We ran HSE06 on substitutional zinc adjacent to a copper interstitial in Si (elemental silicon) (charge +1, spin 1, about C3v symmetry, nucleus: Si with 4 Si at 2.35 to 2.38 Å and 1 Cu at 2.55 Å, 2.35 Å from the atom with the most spin, mean of 3 alike) (remark: the ground state is unsure; probably depends on the cell's size; the isotropic part lacks core polarization) and found that its smallest-magnitude principal value of the ²⁹Si hyperfine tensor is 3.43 MHz, its ²⁹Si hyperfine parameter A2 (principal values ordered by magnitude) is 6.11 MHz and its silicon-29 hyperfine interaction along the principal axis of strongest coupling is 6.78 MHz.

When a zinc atom occupying a silicon lattice site in 4H-carborundum (4H polytype, charge -1, spin 1/2, on the hexagonal site of Si, about Cs symmetry, nucleus: Si with 4 C at 1.86 to 1.90 Å, 1.86 Å from the atom with the most spin, mean of 2 alike) is calculated with HSE06 (remark: the isotropic part lacks core polarization), the smallest-magnitude principal value of the ²⁹Si hyperfine tensor is 25.1 MHz, the ²⁹Si hyperfine parameter A2 (principal values ordered by magnitude) is 26.5 MHz and the silicon-29 hyperfine interaction along the principal axis of strongest coupling is 27.9 MHz.

When a nitrogen atom occupying an oxygen lattice site adjacent to a hydrogen interstitial in quartz (silicon(IV) oxide) in P3₂21 (charge -1, spin 1/2, about C1 symmetry, nucleus: Si with 4 O at 1.66 to 1.70 Å, 2.29 Å from the atom with the most spin) is calculated with HSE06 (remark: this charge is never the stable one; the isotropic part lacks core polarization), the smallest-magnitude principal value of the ²⁹Si hyperfine tensor is -568 MHz, the ²⁹Si hyperfine parameter A2 (principal values ordered by magnitude) is -569 MHz and the silicon-29 hyperfine interaction along the principal axis of strongest coupling is -663 MHz.

When a carbon interstitial in β-trisilicon tetranitride (charge +3, spin 1/2, about Cs symmetry, nucleus: Si with 4 N at 1.70 to 1.87 Å, 2.35 Å from the atom with the most spin, mean of 2 alike) is calculated with HSE06 (remark: the isotropic part lacks core polarization), the smallest-magnitude principal value of the ²⁹Si hyperfine tensor is -27.4 MHz, the ²⁹Si hyperfine parameter A2 (principal values ordered by magnitude) is -28.6 MHz and the silicon-29 hyperfine interaction along the principal axis of strongest coupling is -30.4 MHz.